When neutral Hf_Ti (next to 3 C and 3 N) in rhombohedral HfTi3C2N2 (R-3m) (32-atom supercell, elemental reference states) is calculated with PBEsol, the formation energy is 0.15 eV.